Computed values

Crystal; Space group; System; Theory; Remark; Result
RuRhCoAl3; P3m1; -; rev-vdW-DF2; -; density of states within about 0.4 eV of the Fermi level 0.296 states/eV per atom
Sr4Cu3AgZn2; Cm, No. 8; -; MACE-MPA-0 (machine-learned potential); -; formation energy -0.16 eV per atom
ScZnIn (11-20); P6_3mc, No. 186; 4.5 Å film; r²SCAN; -; surface energy 1.21 J/m²
Mg2MnRh3; P4/mmm; neutral Mg vacancy, 24-atom cell; PBEsol; -; "density of states within about 0.4 eV of the Fermi level 0.875 states/eV per atom; spin polarisation near the Fermi level -1.26 %; net spin moment of the cell 0.169 μB; largest spin moment on one atom 3.342 μB"
Y3RhSi3; P-1, No. 2; neutral Si vacancy (VSi) (next to 3 Rh, 1 Si and 5 Y), 28-atom cell; r²SCAN; -; density of states within about 0.4 eV of the Fermi level 0.554 states/eV per atom
KZnP; -; (11-20) surface slab, about 8 Å thick, with Na for the outermost K; HSE06; -; theoretical smallest direct gap 2.268 eV
IrAu2Zn5; I4/mmm, No. 139; -; PBEsol; -; formation energy -0.20 eV per atom
Ti3S4Se2; P3m1, No. 156; As dopant on a Se site (AsSe) (site 2 of 2), 1 in 8; r²SCAN+D3(BJ); -; density of states within about 0.4 eV of the Fermi level 0.240 states/eV per atom
ZrSnTe4; P2/m; sheet, 1 layer; LDA; doubtful; density of states within about 0.2 eV of the Fermi level 0.332 states/eV per atom
Au5Sn; R32, No. 155; Be dopant on an Au site (BeAu) (next to 10 Au and 2 Sn), 1 in 20; PBEsol; -; "lattice constant a 5.111 Å; lattice constant c 14.22 Å; mean distance from the doped site to its 12 nearest neighbours 2.918 Å; change in volume per atom -0.741 %"
Ba2LuWO6 (110); Fm-3m, No. 225; 8.8 Å film; N12; -; density of states within about 0.2 eV of the Fermi level 0.447 states/eV per atom
Hf2ZrVS8; P2/m, No. 10; N dopant on a S site (N_S) (next to 2 Hf and 1 V), 1 in 16; HSE06+D3(BJ); -; "density of states within about 0.4 eV of the Fermi level 0.007 states/eV per atom; net spin moment of the cell 1 μB; largest spin moment on one atom 1.077 μB"
Ta6Mo; -; (10-11) surface slab, about 8 Å thick ({653} on the underlying cubic axes), with Nb for the outermost Ta; r²SCAN; -; work function 3.83 eV
WMo2S6; -; Sc substituting for W in a sheet, 1 in 4; WC; -; "theoretical widest gap near the Fermi level 0.976 eV; theoretical gap between filled and empty levels 0.000 eV"
NbVC (010); C2/m, No. 12; 7.5 Å film; HISS; doubtful: it includes the strain energy of another functional's geometry; surface energy 3.33 J/m²
YAlSn2; P4/mmm, No. 123; neutral Al interstitial (Al_i), 32-atom cell, from the pure elements; r²SCAN; doubtful; formation energy 1.36 eV